DFT results

According to HSE06, ZnCdTeSe [Pmm2] (remark: doubtful: it includes the strain energy of another functional's geometry) has an energy of mixing from Cd2TeSe and Zn2TeSe in the P-4m2 structure of 11.65 meV/atom.